First-principles data

Within r²SCAN50, In8P3Sb5 [Cm] (Cm order with 54% unlike pairs) is found to have a computed energy gap of 2.38 eV.

Within DFT-r2SCAN, Pb3Hg3S2Te4 [P3m1] (at the lattice parameters of Cd3Hg3S2Te4) is found to have an average nearest-neighbour interatomic distance of 2.769 Å and a mean distance between the lead site and the 4 closest atoms of 2.941 Å.

Fe6GaIn [P4/mmm] was studied in DFT-PBEsol, where its average volume per atom equals 12.4 A^3/atom.

Zr3Pt2S7Se3 [P3m1] was studied in r²SCAN+rVV10, where its computed smallest valence-to-conduction band gap at the same k-point equals 0.806 eV.